sapphire (Al₂O₃), hafnium atom occupying an aluminum lattice site adjacent to a hafnium atom occupying an aluminum lattice site, charge -1, spin 1/2, about Ci symmetry, nucleus: O with 2 Al at 1.74 to 1.83 Å and 2 Hf at 2.09 to 2.11 Å, 2.09 Å from the atom with the most spin, mean of 2 alike by HSE06 hybrid DFT -> isotropic hyperfine parameter a for ¹⁷O 0.34 MHz, axial component of the ¹⁷O hyperfine tensor, (A∥ − A_iso)/2 -3.84 MHz, quadrupolar coupling constant χ of oxygen-17 -2.13 MHz, quadrupole asymmetry parameter 0.54, Voronoi atomic spin population ρ 0.054 electrons, p-orbital spin population in the atom's PAW sphere 0.014 electrons
monoclinic HfO₂ in P2₁/c, #14, calcium atom occupying a hafnium lattice site adjacent to a tungsten atom occupying a hafnium lattice site, charge -2, spin 1, about C1 symmetry, nucleus: O with 1 W at 1.97 Å, 1 Hf at 2.00 Å and 1 Ca at 2.34 Å, 1.97 Å from the atom with the most spin by DD-PBE0 on HSE06 geometries -> isotropic hyperfine parameter a for ¹⁷O 0.77 MHz, axial component of the ¹⁷O hyperfine tensor, (A∥ − A_iso)/2 -2.87 MHz, quadrupolar coupling constant χ of oxygen-17 -2.81 MHz, Voronoi atomic spin population ρ 0.070 electrons
monoclinic ZrO₂, silicon atom occupying a zirconium lattice site adjacent to a native oxygen interstitial, charge +1, spin 1/2, about C1 symmetry, nucleus: O with 3 Zr at 2.05 to 2.12 Å, 2.54 Å from the atom with the most spin by HSE06 hybrid DFT -> isotropic hyperfine parameter a for ¹⁷O -1.86 MHz, axial component of the ¹⁷O hyperfine tensor, (A∥ − A_iso)/2 -3.16 MHz, quadrupolar coupling constant χ of oxygen-17 2.37 MHz, quadrupole asymmetry parameter 0.18, Voronoi atomic spin population ρ 0.015 electrons, p-orbital spin population in the atom's PAW sphere 0.014 electrons
HfZrO₄ in Pc, #7, tungsten atom occupying a hafnium lattice site, polar orthorhombic phase, Hf and Zr in alternate (001) planes, charge 0, spin 1, about C1 symmetry, nucleus: O with 1 W at 2.09 Å, 2 Zr at 2.16 to 2.27 Å and 1 Hf at 2.23 Å, 2.09 Å from the atom with the most spin by r²SCAN on HSE06 geometries (remark: in a test radical the isotropic part was over 25% off the all-electron value) -> isotropic hyperfine parameter a for ¹⁷O -2.52 MHz, axial component of the ¹⁷O hyperfine tensor, (A∥ − A_iso)/2 1.72 MHz